Calculated properties

When MgCo4NiSi2 (space group #123) is calculated with DFT (PBEsol), the volume is 10.7 Å³ per atom.
We ran r²SCAN+rVV10 on SrCaScO3Cl (space group #129) and found that its formation energy is -3.37 eV per atom.
We ran DFT (r2SCAN) on Ba3Sn3Bi4 (space group #8) and found that its volume is 36.4 Å³ per atom.
When Mn3BC (space group Cmcm) is calculated with DFT (r2SCAN), the net magnetic moment is 1.47 μB per atom.
We ran r²SCAN+rVV10 on YNi4PSe4 (space group #12) and found that its net magnetic moment is 0.01 μB per atom.
We ran DFT (r2SCAN) on Co2Si-type Pd2Sn and found that its energy given off on taking up solid S is 0.48 eV per S atom and its mass that the first step takes up as S is 19.3 %.
We ran DFT (r2SCAN) on the (010) surface of ThVO3N (space group #12) and found that its ionization potential is 6.25 eV.
We ran DFT (r2SCAN) on LaNi2P4 (space group #139) and found that its density is 5.42 g/cm³, its energy above competing phases is 45 meV/atom, its cohesive energy is 4.65 eV/atom and its states at Fermi level is 0.24 per eV per atom.
When CdZn4O5 (space group Pmn21) is calculated with DFT (r2SCAN), the net magnetic moment is 0.00 μB per atom.
We ran DFT (r2SCAN) on Ba6Si (space group #148) (remark: the magnetic order is undecided) and found that its largest atomic moment is 0.20 μB, its magnetisation is 0.05 T and its size of the spin polarisation at Fermi level is 67 %.
We ran r²SCAN+U on AlVO(BO3) (space group #62) and found that its shear modulus is 93 GPa and its Young's modulus is 240 GPa.
We ran DFT (r2SCAN) on VH (vanadium monohydride) (space group #119) and found that its formation energy is -0.27 eV per atom.